{"formula": "Ag3Pd3Mg2", "sg": "Pmmm, No. 47", "xc": "r²SCAN", "bulk modulus [GPa]": 116}
{"formula": "Rh2RuGe4", "sg": "C2/m, No. 12", "xc": "r²SCAN", "bulk modulus [GPa]": 127}
{"formula": "GaCaLiN2", "sg": "P21/c, No. 14", "xc": "r²SCAN", "bulk modulus [GPa]": 115}
{"formula": "Li2Cu2TeO6", "sg": "C2/m", "xc": "r²SCAN", "bulk modulus [GPa]": 78}